[PBE+D3(BJ)] CdI2-type RhTe₂, substitutional bromine on the tellurium site (BrTe), sublattice concentration 1/18: average DOS within approximately ±0.4 eV of the Fermi level = 0.473 states/eV per atom